PBE run on HgCuKI4 in P222, #16 finished: formation energy from the elements = -0.71 eV/atom
r²SCAN run on MgSc2 in P63/mmc, #194 finished: formation energy from the elements = 0.02 eV/atom
PBEsol run on ordered Hf0.25Ti0.75O2 in Imm2, #44 (remark: doubtful: it includes the strain energy of another functional's geometry) finished: formation energy from the elements = -3.17 eV/atom
PET-OMat-S (machine-learned potential) run on Mg3Sr3N4 in P2/m, #10 finished: formation energy from the elements = -0.59 eV/atom